Simulation summary

Q: What does r²SCAN give for hexagonal perovskite RbMgH3 (for T = 300 K)?
A: The median phonon mean free path for heat conduction is 90 nm, the median heat-carrier speed is 2.8 km/s and the median phonon lifetime (heat-carrying modes) is 32 ps.

Task: estimate the HSE06 with spin–orbit coupling result for conduction electrons in Sr2GaSbO6 (space group Fm-3m, No. 225).
Answer: max. power factor/τ (T = 300 K) 2.0 ×10¹⁰ W/(m K² s), max. power factor/τ (T = 600 K) 5.6 ×10¹⁰ W/(m K² s) and max. power factor/τ (T = 900 K) 10 ×10¹⁰ W/(m K² s)

Task: estimate the r²SCAN+rVV10 result for P2TeO7 (space group P-1).
Answer: calculated minimum direct band gap 4.63 eV and bandgap calculated with spin–orbit coupling (SOC) 4.39 eV

Q: What does r²SCAN+rVV10 give for 2H-SnS2 (space group P-3m1, No. 164) (for T = 600 K)?
A: The κL is 5.4 W/m-K, the lattice thermal conductivity without isotope scattering is 5.5 W/m-K, the lattice thermal conductivity of a polycrystal with 100 nm grains is 3.8 W/m-K, the lattice component of thermal diffusivity is 3.1 mm²/s, the constant-volume heat capacity is 1.75 MJ/(m³ K) and the heat-capacity-weighted anharmonic phonon linewidth as a percentage of frequency is 4.1.